Y₂LuScO₆ (space group #146); PBEsol (remark: doubtful: it includes the strain energy of another functional's geometry); mixing enthalpy with respect to R3c YLuO₃ and R3c YScO₃: 7.039 meV atom⁻¹